{"formula": "Ru(0001) (clean) vs. a-Al₂O₃ (7.2 OH nm⁻²)", "case": "initial uptake of tetrakis(dimethylamido)titanium with no inhibitor, P_prec = 10 Pa", "xc": "transition-state theory on r2SCAN+rVV10 (no better than guessing on published processes)", "remark": "this method missed its lab check on sticking probabilities; first steps on ideal surfaces, not a film's selectivity; one patch of a glass that a learned potential made; the slab has a lower form; this approach missed its lab check on selectivity; uptake on Ru(0001) may be too high", "log10 of the Ru(0001)/Al₂O₃ uptake rate ratio at 150 °C": 0.0, "log10 of the Ru(0001)/Al₂O₃ uptake rate ratio at 250 °C": 0.1}